Computed values

compound, system, theory, remark, result
SiCl4 on β-Si3N4(0001) with 6.0 Si-H and 6.0 NH per nm², "molecular adsorption, coverage 0.67 nm⁻²", RPBE-D3//r2SCAN+rVV10, not checked against measurements, adsorption energy (negative if bound) -0.43 eV
clean TiN(100), "(2,4-dimethylpentadienyl)(ethylcyclopentadienyl)ruthenium adsorbed on a full inhibitor layer of acetic acid (bound by AcOH → C2H3O2* + ½ H2; 5.6 per nm²), 1.78 nm² supercell", optB88-vdW//r2SCAN+rVV10, not checked against measurements; its electronic state is in doubt, molecular adsorption energy (negative if bound) -0.75 eV
Mn substituting for Si at the Σ11 (113)[1-10] symmetric tilt grain boundary in fluorite CoSi2, one solute atom per 0.94 nm², DFT (r2SCAN), not checked against measurements; the host has moments that may be an artifact; the fracture surfaces are metastable, Rice-Wang change in the work of separation per solute atom (negative if embrittling) (solute at its most stable site on either fracture surface) -0.95 eV; change in the work of separation per area (solute at its most stable site on either fracture surface) -0.16 J/m²; free-surface segregation energy from a substitutional site in bulk CoSi2 (negative if bound) (solute at its most stable site on either fracture surface) -1.64 eV
a-SiO2, one H2 molecule, r2SCAN+rVV10, "a learned potential made the glass; in some cells one of the path's saddles is unconfirmed, so the barrier may be too low", "barrier to permeation (highest point of the easiest path through the glass, relative to the free gas, median over 5 cells) 0.27 eV; barrier to permeation with zero-point energy (highest point of the easiest path through the glass, relative to the free gas, median over 5 cells) 0.37 eV; barrier to diffusion (highest point of the easiest path through the glass, relative to the lowest site, median over 5 cells) 0.39 eV; barrier to diffusion with zero-point energy (highest point of the easiest path through the glass, relative to the lowest site, median over 5 cells) 0.45 eV"
corundum (alumina), "Rh-on-Al substitution, M_tot = 1 μ_B at q = -3, M_tot = 0 μ_B at q = -4", DD-r2SCAN, one charge is never the lowest (negative U); an unsure charge correction; such values missed their lab check, vertical photoionization energy (electron release from charge -4) 3.29 eV; vertical emission energy if radiative (hole capture at charge -4) 6.86 eV
thermal ALD growth of Al3Sc (Sc(acac)3 → AlI3 → H2) on Al3Sc(111) with Al/Sc termination, "doses: 10 Pa for 2 s then 100 Pa for 10 s then 100 Pa for 10 s, with 5 s purges, acac: acetylacetonate", a mean-field microkinetic model on optB88-vdW//rev-vdW-DF2 (worse than guessing on published processes), "this model missed its lab check; the model has no sink for the precursor's carbon, so any that stays limits growth; no growth of Al3Sc, with solid Sc2O3 favoured; that may be false, as this functional puts deposition too far uphill; not yet steady", net Al growth per cycle (200 °C) -0.053 atoms/nm²; net Sc growth per cycle (200 °C) -0.014 atoms/nm²
bare Ru(0001) slab, "reaction RuCpEt(CO)2 → C9H9O2Ru* + H* (by C-H scission; RuCpEt(CO)2 = dicarbonyl(cyclopentadienyl)(ethyl)ruthenium) at a full inhibitor layer of bis(dimethylamino)dimethylsilane (bound by SiMe2(NMe2)2 → SiC6H17N2* + ½ H2; 1.9 per nm²), 1.57 nm² supercell", rev-vdW-DF2//r2SCAN+rVV10, "not checked against measurements; an unconfirmed saddle; the inhibitors move aside, over an unknown barrier", "transition-state energy (relative to the separated reactants) 0.67 eV; activation barrier (from the adsorbed state) 1.20 eV; shift of the transition-state energy by the inhibitor (inhibited less uninhibited surface, each at its best site) 3.20 eV"
initial complex of AlCl3 with Zn(C2H5)2 on the gas-phase ligand-exchange pathway to Al(C2H5)Cl2 + Zn(C2H5)Cl, spin multiplicity 1, ωB97X-D3(BJ), -, entropy at 298 K and 1 bar relative to the separated reactants -178.9 J/(mol K); Al-C distance (additional bond between the two reactants) 2.33 Å; Al-C Mayer bond order (additional bond between the two reactants) 0.33; Al-H distance (shorter additional bond between the two reactants) 2.06 Å; Al-H Mayer bond order (shorter additional bond between the two reactants) 0.15; Al-H distance (longer additional bond between the two reactants) 2.07 Å
gas-phase electron-impact dissociative ionization e + AsH(OH) → As(OH)⁺ + H + 2e, -, CCSD(T)//ωB97X-D3(BJ), not checked against measurements, thermochemical threshold energy at 0 K 11.21 eV
elementary step cyclo[CH2CH2CH2CHCH]* → cyclo[CH2CH2CHCHCH]* + H* on the Mo(321) surface, -, rev-vdW-DF2, not checked against measurements, reaction energy (each species adsorbed separately) -0.59 eV
gallium nitride, "Ni interstitial migration, path: the lowest for long-range travel within one plane, charge +2", DFT-PBEsol, a rival form or path lies close; the supercell may bias an open shell's anisotropy; not checked against measurements, slope of the migration barrier with tensile biaxial strain in the (001) plane -56 meV/%; slope of the migration barrier with tensile strain under uniaxial stress along [100] (minimum over orientations) -38 meV/%; slope of the migration barrier with tensile strain under uniaxial stress along [100] (maximum over orientations) 19 meV/%
"amorphous mixed oxide of indium, gallium and zinc in the atomic proportions 1:1:2", "O atom (bonded to 2 Ga and 1 Zn; 2.77 Å from the defect) at interstitial H (charge -1; as H on metal; nearest metals Zn at 1.6 Å, Zn at 1.9 Å, Zn at 2.6 Å, Ga at 2.8 Å and Zn at 3.2 Å)", DFT (r2SCAN), "not checked against measurements; a learned potential made the glass; usually not the lowest form at this charge; without the cell's charged background, about 0.2 eV higher per unit of positive charge; with the core hole its sign may differ", initial-state O 1s binding-energy shift (relative to its element's mean in the defect-free film) -0.30 eV; initial-state O 1s binding-energy shift (relative to the same atom without the defect) -0.06 eV